compound; case; method; farthest excursion of the struck atom (after a recoil of 32.6 eV) [Å]; farthest excursion of the struck atom (after a recoil of 35.7 eV) [Å]
disilicon dinitride oxide; Si primary knock-on atom (PKA), sinoite structure, axes c < b < a, bonded to 3 N and 1 O, 200-atom cell at 0 K, kicked about 3° off the line of one of its bonds, towards that neighbour, 3° from pointing at a bonded neighbour, 97° from the c axis, on a line that passes 0.1 Å from the O atom 1.6 Å ahead; r²SCAN molecular dynamics; 1.00; 1.07